Calculated properties

1. bond scission of adsorbed BHF that gives BF* and H* on molybdenum (111): rev-vdW-DF2 (remark: not checked against measurements) reaction energy E_rxn, non-interacting separate adsorbates -0.16 eV
2. CCHCHC(C)C(ads) → CCHCHCC(ads) + C(ads) on Ru(0001): r²SCAN+rVV10//rev-vdW-DF2 (remark: not checked against measurements) reaction energy E_rxn, non-interacting separate adsorbates -0.36 eV
3. amorphous SiO2 film surface with an areal OH density of 4.1/nm², reaction O-H* + MoCl5 → O-MoCl4* + HCl at a full inhibitor layer of (3-aminopropyl)triethoxysilane (bound by APTES + H* → SiC7H18NO2* + C2H6O; 1.4 per nm²), less one molecule per cell,, 1.45 nm² cell: rev-vdW-DF2//r²SCAN+rVV10 (remark: not checked against measurements; one patch of a glass that a learned potential made; the separated products may be too high; the slab has a lower form) ΔE, separated reactants → separated products -0.33 eV